Calculations on Mg2GeSe4 [Fd-3m] with HSE06 yield a formation energy from the elements of -0.84 eV/atom. With r²SCAN, we obtain for Cd8Ge [I4/mmm] a formation energy from the elements of 0.08 eV/atom. Calculations on RbCdBiBr6 [P312] with MS2 (remark: doubtful: it includes the strain energy of another functional's geometry) yield a formation energy from the elements of -1.14 eV/atom. Calculations on Ta4Mo2C3 [P3m1] with HSE06 (remark: doubtful: it includes the strain energy of another functional's geometry) yield a formation energy from the elements of -0.57 eV/atom. Calculations on Al7 Co2 Ni1 Ru4 [C2/m, monoclinic] with r²SCAN (remark: doubtful: it includes the strain energy of another functional's geometry) yield a formation energy from the elements of -0.72 eV/atom. Calculations on Al3 Ir7 [C2/m, monoclinic] with MS-B86bl (remark: doubtful: it includes the strain energy of another functional's geometry) yield a formation energy from the elements of -0.45 eV/atom. With MS2, we obtain for lead iron tantalate [Pmm2, orthorhombic] (remark: not the ground state; doubtful: it includes the strain energy of another functional's geometry) a formation energy from the elements of -1.76 eV/atom. Calculations on Ni4In2SnSb [Pm] with HSE06 yield a formation energy from the elements of -0.21 eV/atom. Calculations on Cd1 S5 Sn4 [I4/mmm, tetragonal] with LDA (remark: doubtful: it includes the strain energy of another functional's geometry) yield a formation energy from the elements of -0.64 eV/atom. With optB86b-vdW, we obtain for Ag1 Bi2 La1 Li2 [P-3m1, trigonal] a formation energy from the elements of -0.60 eV/atom. With r²SCAN, we obtain for Cs2RuI6 [Fm-3m] a formation energy from the elements of -1.04 eV/atom. With HSE06, we obtain for SnPo [F-43m] a formation energy from the elements of 0.10 eV/atom. Calculations on Hf2 Nb4 Sc1 Zr1 [Cmm2, orthorhombic] (Cmm2 ordering, 67% unlike pairs) with PBEsol yield a formation energy from the elements of 0.10 eV/atom. With PBEsol, we obtain for As1 Sb1 Si1 Zn1 [I2_12_12_1, orthorhombic] a formation energy from the elements of -0.02 eV/atom. Calculations on O6 Pb1 Sr1 V1 Zr1 [F-43m, cubic] with TPSS (remark: doubtful: it includes the strain energy of another functional's geometry) yield a formation energy from the elements of -2.63 eV/atom. With PBEsol, we obtain for S2 Sc3 [R-3m, rhombohedral] a formation energy from the elements of -1.59 eV/atom. Calculations on Mo1 Pt2 S4 Se2 [P-6m2, hexagonal] with rev-vdW-DF2 yield a formation energy from the elements of -0.15 eV/atom. With HSE06, we obtain for B2 N3 Sc1 [P6_3/m, hexagonal] (remark: doubtful: it includes the strain energy of another functional's geometry) a formation energy from the elements of -1.09 eV/atom. With r²SCAN, we obtain for Ag2 Ge1 Mg1 Te4 [Ama2, orthorhombic] a formation energy from the elements of -0.33 eV/atom. Calculations on Au1 Ga1 Ni1 Pt1 [P4/nmm, tetragonal] with LDA (remark: doubtful: it includes the strain energy of another functional's geometry) yield a formation energy from the elements of -0.28 eV/atom. With LDA, we obtain for Al5 Mo1 [R-3c, rhombohedral] (remark: doubtful: it includes the strain energy of another functional's geometry) a formation energy from the elements of -0.24 eV/atom. Calculations on Al4 Cu1 Gd1 Ge2 [R-3m, rhombohedral] with PBEsol yield a formation energy from the elements of -0.38 eV/atom. With MACE-MPA-0 (machine-learned potential), we obtain for As1 Cd1 O1 Y1 [P4/nmm, tetragonal] a formation energy from the elements of -1.75 eV/atom. Calculations on Fe2 Ga2 S5 [P6_3/mmc, hexagonal] with rev-vdW-DF2 yield a formation energy from the elements of -0.61 eV/atom.